Calculated properties

| formula | space group | case | functional | remark | result |
|---|---|---|---|---|---|
| Si0.5Ge0.5(100)-(2×1), with one H on each dimer atom | - | reaction Ge2H6 → GeH3* + GeH3* (opening one of the surface's Si-Ge bonds), 1.22 nm² cell, gas at 10 Pa | transition-state theory on optB88-vdW//r²SCAN+rVV10 | r2SCAN+rVV10 missed its lab check on sticking probabilities; a lower path may exist; one random arrangement of the alloy; the product can fall back, so it assumes a further step that takes 1 s; with estimated vibrations | log10 of the net rate per site in s⁻¹ at 150 °C, for this reaction in the absence of competing ones -25.6; log10 of the net rate per site in s⁻¹ at 250 °C, for this reaction in the absence of competing ones -23.1; log10 of the net rate per site in s⁻¹ at 350 °C, for this reaction in the absence of competing ones -21.4; log10 of the net rate per site in s⁻¹ at 450 °C, for this reaction in the absence of competing ones -20.2 |
| clean Ru(0001) surface | - | reaction [C5H6O2]H* + Ru(EtCp)(dmpd) → [C5H6O2]Ru(EtCp)* + Hdmpd (Ru(EtCp)(dmpd) = (2,4-dimethylpentadienyl)(ethylcyclopentadienyl)ruthenium) at a full inhibitor layer of acetylacetone (enol) (bound by Hacac → C5H7O2* + ½ H2; 2.5 per nm²), less one molecule per cell,, 1.57 nm² supercell | r²SCAN+rVV10 | - | Bader charge of the reacting O atom at the transition state -1.16 e; Bader charge of the reacting H atom at the transition state 0.48 e; Bader charge of the reacting Ru atom at the transition state 0.76 e; Bader charge of the reacting C atom at the transition state -0.16 e |
| amorphous Al2O3 with 7.2 OH per nm² | - | reaction O-H* + GaCl3 → O-GaCl2* + HCl at a full inhibitor layer of (dimethylamino)trimethylsilane (bound by SiMe3(NMe2) + H* → SiC3H9* + C2H7N; 2.7 per nm²), less one molecule per cell,, 1.11 nm² cell | optB88-vdW//r²SCAN+rVV10 | not checked against measurements; from a constrained structure, not a true saddle; one patch of a glass that a learned potential made; the slab has a lower form; the true top may be higher | saddle-point energy relative to the isolated reactants -0.97 eV; ΔE‡ (from the adsorbed state) 1.21 eV; change in transition-state energy due to the inhibitor (inhibited − uninhibited, most favorable site on each) -0.17 eV |
| ZnGaInO4 | P2/m, No. 10 | antisite gallium on the zinc sublattice adjacent to antisite zinc on the gallium sublattice, Ga and Zn ordered in rows, charge +1, spin 1/2, about C1 symmetry, nucleus: In with 6 O at 2.15 to 2.21 Å, 4.68 Å from the atom with the most spin | HSE06 | the isotropic part lacks core polarization | smallest-magnitude principal value of the ¹¹⁵In hyperfine tensor -12.3 MHz; principal ¹¹⁵In hyperfine coupling constant of intermediate magnitude -13.5 MHz; ¹¹⁵In hyperfine A-tensor eigenvalue with the largest absolute value -13.5 MHz |
| pseudomorphic Ru film on Mo(110) | - | - | rev-vdW-DF2 | the same calculation in r2SCAN+rVV10 missed its lab check on wetting | formation energy per atom of monolayer 1 relative to the unstrained bulk metal (negative = wetting) -0.01 eV; energy per atom to add ML 2, referenced to strain-free bulk metal 0.52 eV; energy per atom to add ML 3, referenced to strain-free bulk metal 0.31 eV; change in surface free energy from the first ML at 0 K, with the metal chemical potential set to the bulk metal -0.03 J/m²; monolayer binding energy per adatom, relative to atoms in vacuum, for the first ML (> 0 if bound) 7.17 eV; energy cost per atom of placing the first monolayer in the second layer, with the substrate's top layer above it 0.44 eV |
| InTi2N MAX phase | - | geometry optimized at the r²SCAN level | PBEsol | - | Sharvin conductance per unit area through the (0001) plane 0.456 ×10¹⁵ S/m²; Sharvin conductance per unit area through the (10-10) plane 0.387 ×10¹⁵ S/m²; Sharvin conductance per unit area through the (11-20) plane 0.388 ×10¹⁵ S/m²; Sharvin conductance per unit area through the (10-11) plane 0.393 ×10¹⁵ S/m² |
| solid Al2(C7H10NO)2(Me)4 (C7H10NO has SMILES [O-]N=C1CC2CCC1C2) | - | molecular crystal, space group C2/c, 2 formula units per primitive cell | rev-vdW-DF2 | - | D_calc 1.220 g/cc; cell edge length parallel to the unique axis 8.191 Å |
| I⁻ formation from gaseous TaI4 by electron-induced ion-pair dissociation, leaving TaI3⁺ | - | - | r²SCAN-D4//ωB97X-D3(BJ) | not checked against measurements | thermochemical onset at 0 K 7.06 eV |
| gaseous InMe(tBu) | - | name: (tert-butyl)(methyl)indium | B2GP-PLYP-D3(BJ)//ωB97X-D3(BJ) | not checked against measurements | vertical IP 6.49 eV; AIE 5.61 eV; vertical electron affinity (VEA) 0.97 eV; adiabatic electron affinity 1.35 eV; anion VDE 1.54 eV |
| a-In–Ga–Zn–O with cation ratio In:Ga:Zn = 1:4:1 | - | O atom (bonded to 1 In and 2 Ga; 3.28 Å from the defect) at an O vacancy holding one H (charge +1; as H on metal; the missing O was bonded to 1 In and 2 Ga; nearest metals Ga at 1.9 Å, In at 2.5 Å, Ga at 2.9 Å, Ga at 2.9 Å and Ga at 3.3 Å) | r²SCAN | such values missed their lab check; a learned potential made the glass | C_Q(¹⁷O) 5.18 MHz; quadrupolar asymmetry parameter ηQ 0.51 |
| methylated amorphous SiO2 (a model of SiOCH), with 2.8 Si-CH3 and 1.4 OH per nm², carrying the product of O-H* + Ru(PhEt)(Et-chd) → O-Ru(PhEt)(Et-chd·H)* | - | reaction Ru(PhEt)(Et-chd·H)* + H2 → RuH(PhEt)(Et-chd·H)* + H* (with that H on an atom that held the fragment), 1.45 nm² cell, gas at 10 Pa | transition-state theory on rev-vdW-DF2//r²SCAN+rVV10 | not checked against measurements; a by-product's leaving isn't counted; a lower path may exist; a product has no bond to the surface, and might desorb; one patch of a glass that a learned potential made; other bonds change too; the product can fall back, so it assumes a further step that takes 1 s; the slab may have a lower form | log10 of the net rate per site in s⁻¹ at 150 °C, for this reaction in the absence of competing ones -10.8; log10 of the net rate per site in s⁻¹ at 250 °C, for this reaction in the absence of competing ones -8.2; log10 of the net rate per site in s⁻¹ at 350 °C, for this reaction in the absence of competing ones -6.8; log10 of the net rate per site in s⁻¹ at 450 °C, for this reaction in the absence of competing ones -7.2 |
| Si(100)-(2×1), with one Cl on each dimer atom | - | etch step (*Si)2SiCl2 + HCl(g) → (*Si)SiCl3 + *SiH (HCl breaking the Si-Si back bond; once the site has reacted with 1 Cl2), 1.18 nm² cell | r²SCAN+rVV10 | not checked against measurements; includes the strain of a crowded layer | adsorption energy of the reactant in the initial state, negative when bound -0.18 eV; reaction energy from the separated reactants to the product -1.19 eV |
| the gas-phase dissociative ionization e⁻ + TaCl4(NEtMe) → TaCl4 + NEtMe⁺ (rearranged) + 2 e⁻ | - | - | B2GP-PLYP-D3(BJ)//ωB97X-D3(BJ) | not checked against measurements | thermochemical onset at 0 K 8.67 eV |
| sphalerite ZnTe | - | interstitial copper | r²SCAN+rVV10 with HSE06 band edges | a lower state may be missing; the guest may have taken a host atom's site; spin-orbit coupling matters here, and is left out; less sure for a partly filled d or f shell | trap level Et − Ev (+1/−1) 1.81 eV; trap depth Ec − Et (+1/−1) 0.52 eV |
| decomposition of adsorbed Rh(CH3)F5 to adsorbed RhF5 and adsorbed CH3 on the Rh(111) surface | - | - | harmonic transition-state theory on RPBE//rev-vdW-DF2 | a much lower path may exist | log₁₀ of the forward rate constant kf (s⁻¹) at 200 °C -5.8; log₁₀ of the forward rate constant kf (s⁻¹) at 300 °C -2.7; log₁₀ of the forward rate constant kf (s⁻¹) at 400 °C -0.6; log10(k_rev/s⁻¹) at 300 °C, per site at unit coverages -0.8 |
| O⁻ formation from gaseous ScOCl by electron-induced ion-pair dissociation, leaving ScCl⁺ | - | - | r²SCAN-D4//ωB97X-D3(BJ) | not checked against measurements | thermochemical onset at 0 K 12.25 eV |
| bare CoSi2(111), ending in a Si-Co-Si trilayer | - | surface Si atom (bonded to H, 3 Co and 3 Si, and to Si of the adsorbate; 0.1 Å below the adsorbate-free surface's top heavy atom) beside reacted SiH3Cl (split into SiH3 (on Co and Si) and Cl (on Co and Si)), coverage 0.91 per nm² | RPBE ΔSCF on r²SCAN+rVV10 geometries | its lab check passed, but had no case like this; other products may be lower | binding energy of the Si 2p3/2 photoemission line (zero at the Fermi level, calibrated using one measured line) 99.53 eV; Si 2p3/2 CLS relative to the substrate component 0.04 eV |
| *SiHF2 → *SiF2 + *H over Mo(110) | - | - | rev-vdW-DF2 | this method missed its lab check | activation barrier relative to the adsorbed reactant 0.07 eV |
| a-InZnO (In:Zn = 1:3) | - | O atom (bonded to 1 In and 3 Zn; 2.72 Å from the defect) at an O vacancy holding one H (charge +1; as H on metal; the missing O was bonded to 2 In and 2 Zn; nearest metals In at 2.1 Å, Zn at 2.2 Å, In at 2.5 Å, Zn at 2.7 Å and Zn at 2.7 Å) | r²SCAN | not checked against measurements; a learned potential made the glass; without the cell's charged background, about 0.2 eV higher per unit of positive charge; with the core hole its sign may differ | O 1s XPS binding energy shift (initial-state approximation) referenced to the mean of all O sites in the defect-free film 0.30 eV; change in the atom's initial-state O 1s binding energy on introducing the defect 0.13 eV |
| amorphous Si3N4 with 4.3 NH2 and 4.3 NH per nm² | - | reaction N-H* + AsH3 → N-AsH2* + H2, 1.16 nm² cell, gas at 10 Pa | transition-state theory on ωB97M-V//r²SCAN+rVV10 | r2SCAN+rVV10 missed its lab check on sticking probabilities; its edge-sharing tetrahedra may be unusually reactive; one patch of a glass that a learned potential made; the saddle covers only part of the step; the slab has a lower form | base-10 logarithm of the unimolecular rate constant from the adsorbed state in s⁻¹ at 250 °C -12.3 |
| the reaction HCO* → CH* + O* on Ru/Si-terminated CsCl-type RuSi(110) | - | - | rev-vdW-DF2 | not checked against measurements | ΔEr (each adsorbed species calculated separately) -0.38 eV |
| gas-phase reaction TeMeEt → TeMe + Et | - | - | r²SCAN-D4//PBE0-D3(BJ) | spin-orbit coupling is treated only roughly | bond dissociation enthalpy (BDE) at 298 K 189.8 kJ/mol |
| clean AlN(10-10) | - | surface N atom (bonded to H and 3 Al; level with the adsorbate-free surface's top heavy atom; one of 2 alike) beside reacted H2O2 (split into O2 (on Al) and 2 × H (on N)), at a coverage of 1.08/nm² | r²SCAN+rVV10 | other products may be lower | length of the N–H bond 1.02 Å; d_min(N–Al) 1.86 Å; d_max(N–Al) 1.93 Å |
| amorphous In-Ga-Zn oxide (In:Ga:Zn = 2:3:1) | - | O atom (of a hydroxyl; neighbours Ga at 1.85 Å (which has 4 O), In at 2.21 Å (6 O); H at 1.000 Å; 1.0 Å from the defect) at interstitial H (charge +1; as a hydroxyl; nearest metals Ga at 2.4 Å, In at 2.6 Å, In at 2.9 Å, Zn at 3.0 Å and Ga at 3.1 Å) | r²SCAN | not checked against measurements; a learned potential made the glass; includes a lasting rearrangement of the glass; without the cell's charged background, about 0.2 eV higher per unit of positive charge; with the core hole its sign may differ | O 1s XPS binding energy shift (initial-state approximation) referenced to the mean of all O sites in the defect-free film 0.36 eV; change in the atom's initial-state O 1s binding energy on introducing the defect 1.46 eV |